Task: estimate the DFT-r2SCAN result for the (112) Y₂TeO₆ surface [P2₁2₁2₁, #19].
Answer: surface energy per unit area 1.2 J/m²

Q: What does DFT-r2SCAN give for Ba₃Sc₂Te₂O₁₂ [P4₂/mcm, #132]?
A: The net magnetic moment μ is 0.0 μB/atom.